First-principles data

Within r²SCAN, an O atom (bonded to 1 In and 3 Ga; 2.93 Å from the defect) at interstitial H (charge -1; as H on metal; nearest metals Ga at 1.5 Å, Zn at 2.5 Å, In at 2.6 Å, Zn at 2.9 Å and In at 3.3 Å) in amorphous InGaZnO4 cooled from the melt at 270 K/ps (remark: not checked against measurements; a learned potential made the glass; usually not the lowest form at this charge; without the cell's charged background, about 0.2 eV higher per unit of positive charge; with the core hole its sign may differ) is found to have an initial-state O 1s binding-energy shift (relative to its element's mean in the defect-free film) of 0.00 eV and an initial-state O 1s binding-energy shift (relative to the same atom without the defect) of 0.01 eV.